Mn6TaO12 in R-3 | r2SCAN+U | cell volume per atom 10.6 Å^3/atom
ordered NiGa₀.₅Al₀.₅ in P4/mmm, tetragonal | DFT-r2SCAN | cell volume per atom 11.8 Å^3/atom